- interstitial F at the Σ5 (310)[001] symmetric tilt grain boundary in rock-salt TiN, one solute per 0.57 nm² of boundary area: PBEsol (remark: not checked against measurements) segregation energy from an interstitial site in bulk TiN (negative if bound) (most stable site) -5.22 eV